Simulation summary

ScInN2 (C2/m) by PET-MAD-S 1.6 (machine-learned potential) → bulk modulus B_0 193 GPa